Simulation summary

When an O atom (bonded to 3 Ga and 1 Zn; to 2 Ga and 1 Zn without the defect; 2.71 Å from the defect) at an O vacancy with one H 2.6 Å away (charge -1; as H on metal; the missing O was bonded to 2 In and 2 Zn; the metals nearest to the vacant site are In at 1.6 Å, In at 2.0 Å, Zn at 2.2 Å, Zn at 2.3 Å and Ga at 3.4 Å) in reduced-density amorphous InGaZnO4 (ρ = 5.24 g cm⁻³) is calculated with HSE06 on r²SCAN geometries (remark: such values missed their lab check; a learned potential made the glass; metals trap two of the electrons, and in HSE06 such forms are almost never as stable as charge +1), the ¹⁷O NMR quadrupolar coupling parameter C_Q is 3.48 MHz.
We ran r²SCAN on an O atom (bonded to 2 Ga and 2 Zn; 3.29 Å from the defect) at an O vacancy (charge 0; the missing O was bonded to 2 Ga and 1 Zn; nearest metals Ga at 1.4 Å, Zn at 1.8 Å, Ga at 2.0 Å, Zn at 3.1 Å and Zn at 3.2 Å) in amorphous gallium zinc oxide with an atomic Ga:Zn ratio of 1:1 (remark: such values missed their lab check; a learned potential made the glass) and found that its ¹⁷O NMR quadrupolar coupling parameter C_Q is 2.54 MHz and its quadrupolar asymmetry is 0.63.
When an O atom (bonded to 2 Ga and 1 Zn; 3.45 Å from the defect) at an O vacancy (charge +2; the missing O was bonded to 3 Ga; nearest metals Ga at 1.5 Å, Ga at 2.0 Å, Ga at 2.8 Å, Ga at 3.0 Å and Ga at 3.4 Å) in amorphous gallium zinc oxide with an atomic Ga:Zn ratio of 5:1 is calculated with LAK on r²SCAN geometries (remark: such values missed their lab check; a learned potential made the glass), the ¹⁷O NMR quadrupolar coupling parameter C_Q is 4.78 MHz.
When an O atom (bonded to 4 In at 2.19 to 2.44 Å) in amorphous indium zinc oxide with an atomic In:Zn ratio of 5:1 (non-defective cell, melt-quench realization 4) is calculated with r²SCAN (remark: such values missed their lab check; a learned potential made the glass), the ¹⁷O NMR quadrupolar coupling parameter C_Q is 2.56 MHz and the quadrupolar asymmetry is 0.70.
When an O atom (bonded to 4 Zn; 3.33 Å from the defect) at interstitial H (charge -1; as a hydroxyl; nearest metals Zn at 2.5 Å, Zn at 2.6 Å, Zn at 2.7 Å, Zn at 2.8 Å and Zn at 2.9 Å) in amorphous gallium zinc oxide with an atomic Ga:Zn ratio of 1:5 is calculated with LAK on r²SCAN geometries (remark: such values missed their lab check; a learned potential made the glass; metals trap two of the electrons, and in HSE06 such forms are almost never as stable as charge +1; includes a lasting rearrangement of the glass), the ¹⁷O NMR quadrupolar coupling parameter C_Q is 1.19 MHz.
We ran HSE06 on r²SCAN geometries on an O atom (bonded to 4 In; 3.10 Å from the defect) at interstitial H (charge +1; as a hydroxyl; nearest metals Zn at 2.3 Å, In at 2.6 Å, In at 2.7 Å, In at 2.8 Å and In at 3.0 Å) in amorphous indium zinc oxide with an atomic In:Zn ratio of 2:1 (remark: such values missed their lab check; a learned potential made the glass) and found that its ¹⁷O NMR quadrupolar coupling parameter C_Q is -2.34 MHz.
We ran r²SCAN on an O atom (bonded to 2 In and 2 Ga at 1.89 to 2.31 Å) in amorphous 3:2:1 indium-gallium-zinc oxide (non-defective cell, melt-quench realization 6) (remark: such values missed their lab check; a learned potential made the glass) and found that its ¹⁷O NMR quadrupolar coupling parameter C_Q is 2.38 MHz and its quadrupolar asymmetry is 0.28.
When an O atom (bonded to 3 In and 1 Ga; 3.58 Å from the defect) at an O vacancy with one H 2.2 Å away (charge -1; as H on metal; the missing O was bonded to 4 In; the metals nearest to the vacant site are In at 1.8 Å, In at 2.0 Å, In at 2.4 Å, In at 2.6 Å and In at 3.7 Å) in amorphous 3:1:1 indium-gallium-zinc oxide is calculated with HSE06 on r²SCAN geometries (remark: such values missed their lab check; a learned potential made the glass; it may ionize in a larger cell; metals trap two of the electrons, and in HSE06 such forms are almost never as stable as charge +1), the ¹⁷O NMR quadrupolar coupling parameter C_Q is 2.63 MHz.
We ran HSE06 on r²SCAN geometries on an O atom (bonded to 4 Zn; 3.45 Å from the defect) at interstitial H (charge -1; as H on metal; nearest metals Zn at 1.7 Å, Zn at 1.8 Å, In at 2.9 Å, Zn at 3.0 Å and Zn at 3.2 Å) in amorphous indium zinc oxide with an atomic In:Zn ratio of 1:2 (remark: such values missed their lab check; a learned potential made the glass; usually not the lowest form at this charge) and found that its ¹⁷O NMR quadrupolar coupling parameter C_Q is 1.65 MHz.
We ran HSE06 on r²SCAN geometries on an O atom (bonded to 2 In and 1 Ga at 1.84 to 2.30 Å) in amorphous indium gallium oxide with an atomic In:Ga ratio of 3:1 (non-defective cell, melt-quench realization 8) (remark: such values missed their lab check; a learned potential made the glass) and found that its ¹⁷O NMR quadrupolar coupling parameter C_Q is 5.34 MHz.
We ran r²SCAN on an O atom (bonded to 3 Ga; 2.98 Å from the defect) at an O vacancy (charge +2; the missing O was bonded to 3 Ga; nearest metals Ga at 2.0 Å, Ga at 2.5 Å, Ga at 3.1 Å, Ga at 3.5 Å and Ga at 3.5 Å) in amorphous gallium zinc oxide with an atomic Ga:Zn ratio of 2:1 (remark: such values missed their lab check; a learned potential made the glass) and found that its ¹⁷O NMR quadrupolar coupling parameter C_Q is 7.05 MHz and its quadrupolar asymmetry is 0.08.
When an O atom (bonded to 4 Zn at 1.89 to 2.03 Å) in amorphous indium zinc oxide with an atomic In:Zn ratio of 1:3 (non-defective cell, melt-quench realization 5) is calculated with HSE06 on r²SCAN geometries (remark: such values missed their lab check; a learned potential made the glass), the ¹⁷O NMR quadrupolar coupling parameter C_Q is 2.36 MHz.
We ran HSE06 on r²SCAN geometries on an O atom (bonded to 1 Ga and 2 Zn; 3.61 Å from the defect) at an O vacancy holding two H (charge +2; as one H on metal and a hydroxyl; the missing O was bonded to 4 Zn; nearest metals Zn at 1.8 Å, Zn at 1.9 Å, Zn at 2.1 Å, Zn at 2.4 Å and Zn at 3.4 Å) in amorphous Ga-Zn oxide (Ga:Zn = 1:2) (remark: such values missed their lab check; a learned potential made the glass) and found that its ¹⁷O NMR quadrupolar coupling parameter C_Q is 4.82 MHz.
We ran HSE06 on r²SCAN geometries on an O atom (neighbours Ga at 1.84 Å (which has 4 O), Ga at 1.89 Å (5 O), Ga at 2.22 Å (5 O); 3.43 Å from the defect) at an O vacancy (charge 0; the missing O was bonded to 3 Ga; nearest metals Ga at 1.5 Å, Ga at 1.6 Å, Ga at 2.6 Å, Ga at 3.5 Å and Zn at 3.5 Å) in amorphous In-Ga-Zn oxide (In:Ga:Zn = 1:4:1) (remark: such values missed their lab check; a learned potential made the glass) and found that its ¹⁷O NMR quadrupolar coupling parameter C_Q is 5.24 MHz and its quadrupolar asymmetry is 0.60.
When an O atom (bonded to 1 In and 3 Zn; 3.05 Å from the defect) at an O vacancy holding one H (charge -1; as H on metal; the missing O was bonded to 1 In and 3 Zn; nearest metals Zn at 2.0 Å, Zn at 2.2 Å, In at 2.2 Å, Zn at 2.4 Å and Zn at 3.2 Å) in amorphous 2:1:3 indium-gallium-zinc oxide is calculated with r²SCAN (remark: such values missed their lab check; a learned potential made the glass; it may ionize in a larger cell; metals trap two of the electrons, and in HSE06 such forms are almost never as stable as charge +1), the ¹⁷O NMR quadrupolar coupling parameter C_Q is 2.43 MHz and the quadrupolar asymmetry is 0.52.
We ran LAK on r²SCAN geometries on an O atom (bonded to 2 In and 2 Zn; 2.82 Å from the defect) at an O vacancy (charge 0; the missing O was bonded to 2 Ga and 1 Zn; nearest metals Ga at 1.5 Å, Zn at 1.8 Å, In at 2.5 Å, Ga at 3.0 Å and Zn at 3.2 Å) in amorphous 2:3:1 indium-gallium-zinc oxide (remark: such values missed their lab check; a learned potential made the glass) and found that its ¹⁷O NMR quadrupolar coupling parameter C_Q is 4.38 MHz.
When an O atom (bonded to 2 In and 1 Ga at 1.84 to 2.18 Å) in amorphous 2:1:2 indium-gallium-zinc oxide (non-defective cell, melt-quench realization 5) is calculated with r²SCAN (remark: such values missed their lab check; a learned potential made the glass), the ¹⁷O NMR quadrupolar coupling parameter C_Q is 4.86 MHz and the quadrupolar asymmetry is 0.69.
When an O atom (bonded to 3 Ga; 3.10 Å from the defect) at an O vacancy (charge 0; the missing O was bonded to 3 Ga; nearest metals Ga at 1.6 Å, Ga at 1.8 Å, Ga at 2.1 Å, Ga at 3.1 Å and Ga at 3.3 Å) in amorphous Ga2O3 is calculated with r²SCAN (remark: such values missed their lab check; a learned potential made the glass), the ¹⁷O NMR quadrupolar coupling parameter C_Q is 4.37 MHz and the quadrupolar asymmetry is 0.48.
We ran LAK on r²SCAN geometries on an O atom (bonded to 1 In, 1 Ga and 2 Zn; 3.62 Å from the defect) at interstitial H (charge -1; as H on metal; nearest metals Ga at 1.6 Å, Zn at 1.8 Å, Ga at 3.1 Å, In at 3.2 Å and Ga at 3.3 Å) in amorphous 1:3:2 indium-gallium-zinc oxide (remark: such values missed their lab check; a learned potential made the glass; usually not the lowest form at this charge) and found that its ¹⁷O NMR quadrupolar coupling parameter C_Q is 2.40 MHz.
We ran LAK on r²SCAN geometries on an O atom (bonded to 1 In and 3 Zn; 3.77 Å from the defect) at an O vacancy (charge +2; the missing O was bonded to 2 In and 2 Zn; nearest metals Zn at 2.2 Å, Zn at 2.2 Å, Ga at 2.7 Å, In at 2.8 Å and In at 2.9 Å) in amorphous 1:1:4 indium-gallium-zinc oxide (remark: such values missed their lab check; a learned potential made the glass) and found that its ¹⁷O NMR quadrupolar coupling parameter C_Q is 2.71 MHz.
We ran HSE06 on r²SCAN geometries on an O atom (bonded to 3 Ga; 2.59 Å from the defect) at an O vacancy holding one H (charge -1; as H on metal; the missing O was bonded to 1 In and 2 Ga; nearest metals Ga at 1.6 Å, In at 1.7 Å, Ga at 2.1 Å, Ga at 3.2 Å and Ga at 3.8 Å) in amorphous indium gallium oxide with an atomic In:Ga ratio of 1:2 (remark: such values missed their lab check; a learned potential made the glass; metals trap two of the electrons, and in HSE06 such forms are almost never as stable as charge +1) and found that its ¹⁷O NMR quadrupolar coupling parameter C_Q is 5.47 MHz.
When an O atom (bonded to 2 In and 1 Ga; to 3 In and 1 Ga without the defect; 2.47 Å from the defect) at an O vacancy with one H 4.1 Å away (charge -1; as H on metal; the missing O was bonded to 1 In and 2 Ga; the metals nearest to the vacant site are In at 1.6 Å, In at 1.6 Å, In at 2.9 Å, In at 3.2 Å and Ga at 3.5 Å) in amorphous In-Ga oxide (In:Ga = 2:1) is calculated with r²SCAN (remark: such values missed their lab check; a learned potential made the glass; metals trap two of the electrons, and in HSE06 such forms are almost never as stable as charge +1), the ¹⁷O NMR quadrupolar coupling parameter C_Q is 4.87 MHz and the quadrupolar asymmetry is 0.53.
When an O atom (bonded to 2 In and 2 Zn; 2.72 Å from the defect) (the lower in coupling of 2 such) at an O vacancy holding two H (charge 0; as two H on metals; the missing O was bonded to 3 In and 1 Zn; nearest metals Zn at 2.3 Å, In at 2.3 Å, In at 2.4 Å, In at 2.5 Å and In at 3.0 Å) in amorphous 1:3:6 indium-gallium-zinc oxide is calculated with r²SCAN (remark: such values missed their lab check; a learned potential made the glass), the ¹⁷O NMR quadrupolar coupling parameter C_Q is -1.83 MHz and the quadrupolar asymmetry is 0.62.
When an O atom (bonded to 3 In; 3.19 Å from the defect) at an O vacancy with one H 3.6 Å away (charge -1; as H on metal; the missing O was bonded to 3 In and 1 Zn; the metals nearest to the vacant site are In at 1.7 Å, In at 2.0 Å, In at 2.3 Å, In at 3.5 Å and In at 3.9 Å) in amorphous 10:1:1 indium-gallium-zinc oxide is calculated with HSE06 on r²SCAN geometries (remark: such values missed their lab check; a learned potential made the glass; it may ionize in a larger cell; metals trap two of the electrons, and in HSE06 such forms are almost never as stable as charge +1), the ¹⁷O NMR quadrupolar coupling parameter C_Q is -3.47 MHz.
When an O atom (bonded to 4 In; 3.05 Å from the defect) at interstitial H (charge -1; as a hydroxyl; nearest metals Ga at 2.4 Å, In at 2.7 Å, In at 2.7 Å, In at 2.9 Å and In at 3.1 Å) in amorphous 4:1:1 indium-gallium-zinc oxide is calculated with r²SCAN (remark: such values missed their lab check; a learned potential made the glass; metals trap two of the electrons, and in HSE06 such forms are almost never as stable as charge +1; includes a lasting rearrangement of the glass), the ¹⁷O NMR quadrupolar coupling parameter C_Q is 3.17 MHz and the quadrupolar asymmetry is 0.34.
We ran r²SCAN on an O atom (bonded to 1 In and 2 Ga at 1.83 to 2.14 Å) in amorphous In-Ga oxide (In:Ga = 1:1) (defect-free, quenched sample 5) (remark: such values missed their lab check; a learned potential made the glass) and found that its ¹⁷O NMR quadrupolar coupling parameter C_Q is 5.46 MHz and its quadrupolar asymmetry is 0.72.
We ran LAK on r²SCAN geometries on an O atom (bonded to 3 Ga; 2.96 Å from the defect) at an O vacancy (charge 0; the missing O was bonded to 3 Ga; nearest metals Ga at 1.4 Å, Ga at 1.6 Å, Ga at 2.8 Å, Ga at 3.2 Å and Ga at 3.4 Å) in amorphous indium gallium oxide with an atomic In:Ga ratio of 1:5 (remark: such values missed their lab check; a learned potential made the glass) and found that its ¹⁷O NMR quadrupolar coupling parameter C_Q is 3.78 MHz.
When an O atom (bonded to 2 In and 2 Zn; 3.93 Å from the defect) at an O vacancy with one H 2.7 Å away (charge -1; as H on metal; the missing O was bonded to 4 Zn; the metals nearest to the vacant site are Zn at 1.6 Å, Zn at 1.7 Å, Zn at 1.7 Å, Zn at 2.8 Å and Zn at 3.1 Å) in amorphous In-Zn oxide (In:Zn = 1:5) is calculated with HSE06 on r²SCAN geometries (remark: such values missed their lab check; a learned potential made the glass; metals trap two of the electrons, and in HSE06 such forms are almost never as stable as charge +1), the ¹⁷O NMR quadrupolar coupling parameter C_Q is 1.36 MHz.